Simulation summary

tetragonal Fr3MnH5 (space group I4/mcm)
functional: r2SCAN+rVV10
distance to the next valence band of its spin: 0.31 eV

monoclinic Na2CoGa2O6 (space group C2/m)
functional: r2SCAN+U
distance to the next valence band of its spin: 0.12 eV

Sr3NiTa2O9 (space group P-3m1)
functional: r2SCAN+U
distance to the next valence band of its spin: 0.03 eV

tetragonal Ba2CrHfO6 (space group I4/mmm)
functional: r2SCAN+U
distance to the next valence band of its spin: 0.00 eV

RbCu2(SO4)2(OH)·H2O (space group Cm)
functional: r²SCAN
distance to the next valence band of its spin: 0.30 eV

monoclinic LiVO2 (space group C2/m)
functional: r2SCAN+U
distance to the next valence band of its spin: 0.21 eV

BaMn2Se3 (space group Cmcm)
functional: r2SCAN+rVV10
distance to the next valence band of its spin: 0.01 eV

trigonal Rb3Hg2NiF9 (space group P-3m1)
functional: r2SCAN+U
distance to the next valence band of its spin: 0.21 eV

SrCo(AsO4)(OH) (space group P212121)
functional: r2SCAN+U
distance to the next valence band of its spin: 0.00 eV

monoclinic ruthenium(IV) bromide (space group P2/m)
functional: r2SCAN+rVV10
distance to the next valence band of its spin: 0.00 eV

triclinic Cu5Mn2(PO4)4(OH)2 (space group P-1)
functional: r2SCAN+U
distance to the next valence band of its spin: 0.04 eV

monoclinic Bi4MnTe7 (space group C2/m)
functional: r2SCAN+rVV10
distance to the next valence band of its spin: 0.04 eV

triclinic In2CrF6 (space group P-1)
functional: r2SCAN+U
distance to the next valence band of its spin: 0.74 eV

Ni(OH)2 (space group P-3m1)
functional: r2SCAN+U+rVV10
distance to the next valence band of its spin: 0.00 eV

orthorhombic KNiAsO4·H2O (space group Pmn21)
functional: r2SCAN+U
distance to the next valence band of its spin: 0.06 eV

triclinic CeTi2O5 (space group P-1)
functional: r2SCAN+U
distance to the next valence band of its spin: 0.26 eV

orthorhombic EuTa2O6 (space group Pnma)
functional: r²SCAN
distance to the next valence band of its spin: 0.00 eV

HgNp2Br6 (space group P-31m)
functional: r2SCAN+rVV10
distance to the next valence band of its spin: 0.00 eV

rhombohedral K3Cr(OH)6 (space group R-3c)
functional: r2SCAN+U
distance to the next valence band of its spin: 0.00 eV

orthorhombic Cs3NpS4 (space group Cmmm)
functional: r2SCAN+rVV10
distance to the next valence band of its spin: 0.01 eV

monoclinic SnV(PO4)2 (space group P21/m)
functional: r2SCAN+U
distance to the next valence band of its spin: 0.00 eV

NaZnVF6 (space group P-31c)
functional: r2SCAN+U
distance to the next valence band of its spin: 0.00 eV
distance to the valence top of the other spin: 2.54 eV

orthorhombic KGdZnSe3 (space group Cmcm)
functional: r2SCAN+rVV10
distance to the next valence band of its spin: 0.00 eV

SmCrO3 (space group Pnma)
functional: r2SCAN+U
distance to the next valence band of its spin: 0.00 eV

monoclinic CsNaRuBr6 (space group C2)
functional: r2SCAN+rVV10
distance to the next valence band of its spin: 0.51 eV

tetragonal AlCrMoO6 (space group P42nm)
functional: r2SCAN+U
distance to the next valence band of its spin: 0.51 eV

rhombohedral K4Ac3US8 (space group R-3m)
functional: r2SCAN+rVV10
distance to the next valence band of its spin: 0.00 eV

monoclinic GdWN3 (space group P21/m)
functional: r²SCAN
distance to the next valence band of its spin: 0.00 eV

orthorhombic Ag(O2)F (space group Cmcm)
functional: r2SCAN+rVV10
distance to the next valence band of its spin: 0.00 eV

rhombohedral Pb4CrSb3O13 (space group R3m)
functional: r2SCAN+U
distance to the next valence band of its spin: 0.05 eV

orthorhombic CaPbMn2F8 (space group Cmmm)
functional: r2SCAN+U
distance to the next valence band of its spin: 0.00 eV

monoclinic CuSn(PO4)2 (space group P21/m)
functional: r²SCAN
distance to the next valence band of its spin: 0.00 eV